Computed values

Task: estimate the ωB97X-D3(BJ) result for the protonolysis reaction AlHF2(g) + H2(g) → AlH2F(g) + HF(g).
Answer: reaction entropy at 298 K and 1 bar 19.5 J/(mol K) and zero-point contribution to the reaction enthalpy 7.5 kJ/mol

Task: estimate the ωB97X-D3(BJ) result for the gas-phase protolysis IrF6 + CH3CH2OH → Ir(CH3CH2O)F5 + HF.
Answer: reaction entropy at 298 K and 1 bar -4.3 J/(mol K) and zero-point contribution to the reaction enthalpy -8.5 kJ/mol